Computed values

| Formula | Symmetry | Method | Magnetic moment [μB per atom] |
|---|---|---|---|
| lithium scandium titanium oxide LiScTi2O6 | #146 | r2SCAN | 0.0 |